First-principles data

According to HSE06-D3(BJ)//r²SCAN+rVV10, the reaction O-H* + HfCp2Cl2 → O-Hf(C5H5)Cl2* + CpH (HfCp2Cl2 = dichlorobis(cyclopentadienyl)hafnium) at a full inhibitor layer of (dimethylamino)trimethylsilane (bound by SiMe3(NMe2) + H* → SiC3H9* + C2H7N; 2.8 per nm²), less one molecule per cell, on amorphous SiO2 with 4.1 OH/nm² (1.45 nm² supercell) (remark: not checked against measurements; one patch of a glass that a learned potential made; the slab has a lower form) has a TS energy relative to separated reactants of 1.26 eV, an activation energy from the adsorbed state of 2.21 eV, a ΔE‡ shift of the TS level by the inhibitor (inhibited − uninhibited, best site on each) of 1.14 eV, an energy change of reaction from isolated reactants to adsorbed products of 0.14 eV and an E(separated products) − E(separated reactants) of 0.04 eV.